DFT-r2SCAN run on Cu4OF6 (P1, #1) finished: calculated band gap = 1.3 eV